Computed values

Formula	Space group	System	Functional	Result
CoMg2O6Sr3	C2, #5	-	PBEsol	highest zone-centre vibration of the computed cell 647.6 cm⁻¹; largest spin moment on one atom 2.259 μB; energy of mixing from SrMgO2 and SrCoO2 in the P3121 structure 22.33 meV/atom
NiCN2	R-3m	-3% biaxial strain in the (0001) plane	PBEsol	highest zone-centre vibration of the computed cell 1967 cm⁻¹; largest spin moment on one atom 1.095 μB; energy relative to the unstrained cell 10.37 meV/atom; mean in-plane stress, positive in tension -6.158 GPa
Cu2ZnSnSe3S	Cm	-	MACE-MPA-0 (machine-learned potential)	highest zone-centre vibration of the computed cell 272.5 cm⁻¹; energy of mixing from Cu2ZnSnS4 and Cu2ZnSnSe4 in the P-42m structure 2.102 meV/atom
scheelite strontium tungsten oxide	-	-	CHGNet 0.3.0 (machine-learned potential)	highest zone-centre vibration of the computed cell 841.7 cm⁻¹
Cs2KCo3Se6	C2/m	-	HSE06	highest zone-centre vibration of the computed cell 289.5 cm⁻¹; energy of mixing from KCoSe2 and CsCoSe2 in the R-3m structure 9.211 meV/atom
Ba2TaVN6	Amm2	-	PET-OMat-S (machine-learned potential)	highest zone-centre vibration of the computed cell 1164 cm⁻¹
GaITe	P-1, #2	-	r²SCAN+D3(BJ)	highest zone-centre vibration of the computed cell 258.9 cm⁻¹
Br2Fr2I3P	Cm, #8	-	HSE06	highest zone-centre vibration of the computed cell 379.6 cm⁻¹; energy of mixing from Fr2PBr5 and Fr2PI5 in the I4mm structure 3.568 meV/atom